With PBEsol, we obtain for a neutral Ni vacancy (site 1 of 3) in Pt6PdNi8 (C2/m) (30-atom cell) an average DOS within approximately ±0.4 eV of the Fermi level of 1.483 states/eV per atom, a spin polarization near the Fermi level of -38.45 %, a M_tot per cell of 14.84 Bohr magnetons and a largest atomic spin magnetic moment of 0.745 Bohr magnetons.

With HSE06, we obtain for a neutral C-on-N antisite defect (C_N) in Ti4NbC3N2 (R-3m) (calculated in a cell of 40 atoms) an average DOS within approximately ±0.4 eV of the Fermi level of 0.226 states/eV per atom.

Calculations on a neutral Al-on-Ti antisite defect (Al_Ti) (next to 6 Al, 1 Pt and 7 Ru) in Ti2Ru4PtAl3 (R3m) (calculated in a cell of 30 atoms) with PBEsol yield an average DOS within approximately ±0.4 eV of the Fermi level of 0.375 states/eV per atom.

Calculations on SrCu3O4 (Pm-3n) with TM yield an average DOS within approximately ±0.4 eV of the Fermi level of 0.414 states/eV per atom.

Calculations on a neutral Zr vacancy (V_Zr) (site 2 of 3) in ordered Zr1.5Ti1.5TaSi4 (Pm) (calculated in a cell of 32 atoms) with HSE12s yield an average DOS within approximately ±0.4 eV of the Fermi level of 0.346 states/eV per atom.

With r2SCAN+SOC, we obtain for a neutral Si vacancy (V_Si) in Pt2GaSi (P2_1/m) (calculated in a cell of 32 atoms) an average DOS within approximately ±0.4 eV of the Fermi level of 0.289 states/eV per atom.

Calculations on a neutral Pd-on-Li antisite defect (Pd_Li) in LiPd2 (Fd-3m) (calculated in a cell of 24 atoms) with WC yield an average DOS within approximately ±0.4 eV of the Fermi level of 0.625 states/eV per atom.

Calculations on NbNiAs (Pnma) with SG4 yield an average DOS within approximately ±0.4 eV of the Fermi level of 0.418 states/eV per atom.

Calculations on a neutral Ba vacancy (V_Ba) in Ba2Sr7 (P-3m1) (calculated in a cell of 36 atoms) with HISS yield an average DOS within approximately ±0.4 eV of the Fermi level of 1.291 states/eV per atom.

With PBEsol, we obtain for the neutral Sn self-interstitial (Sn_i) in La2Rh4CuSn3 (P-4m2) (calculated in a cell of 30 atoms) an average DOS within approximately ±0.4 eV of the Fermi level of 0.556 states/eV per atom.

Calculations on NbWMoCo5 (Amm2) with HSE06 yield an average DOS within approximately ±0.4 eV of the Fermi level of 0.409 states/eV per atom, a spin polarization near the Fermi level of -0.12 % and a largest atomic spin magnetic moment of 1.750 Bohr magnetons.

Calculations on Zr5Sn3P (P6_3/mcm) with r2SCAN yield an average DOS within approximately ±0.4 eV of the Fermi level of 0.489 states/eV per atom.

Calculations on Ag2NiCr2Se6 (C2/m) with r2SCAN+rVV10 yield an average DOS within approximately ±0.4 eV of the Fermi level of 0.267 states/eV per atom and a largest atomic spin magnetic moment of 2.980 Bohr magnetons.

With r2SCAN, we obtain for Cu substituting for Fe (next to 8 Fe) in Fe3Ge (Fm-3m) (1 in 24) an average DOS within approximately ±0.4 eV of the Fermi level of 0.754 states/eV per atom, a spin polarization near the Fermi level of -51.15 %, a M_tot per cell of 55.57 Bohr magnetons and a largest atomic spin magnetic moment of 2.760 Bohr magnetons.

With HSE06, we obtain for hexagonal BaFeO3 an average DOS within approximately ±0.4 eV of the Fermi level of 0.151 states/eV per atom, a spin polarization near the Fermi level of 96.91 % and a largest atomic spin magnetic moment of 4.074 Bohr magnetons.

Calculations on a neutral Ru vacancy in Ru2Pt2NiAl5 (P4/mmm) (40-atom cell) with PBEsol yield an average DOS within approximately ±0.4 eV of the Fermi level of 0.374 states/eV per atom.